Simulation summary

Within r2SCAN+rVV10, the etch step (*Si)2(*SiH)SiH + F2(g) → (*Si)2SiHF + *SiHF (F2 breaking the Si-Si dimer bond; biaxially strained by +2%) on Si(100)-2×1 with the dangling bond of every dimer atom saturated by one H (1.23 nm² surface cell) is found to have a length of the new Si-F bond in the product (shorter of two) of 1.60 Å and a length of the new Si-F bond in the product (longer of two) of 1.60 Å.